First-principles data

Crystal; System; Method; Remark; Lowest-energy charge state over the entire Si0.25Ge0.75 bandgap [e]
Ge dangling bond (backed by two Si and one Ge) with P in place of the Ge near the interface of SiO2 on relaxed Si0.25Ge0.75(001); d_int = 1.4 Å (in Si0.25Ge0.75, from interface #1); HSE06; "one site in one model; shallow levels aren't counted"; 0.00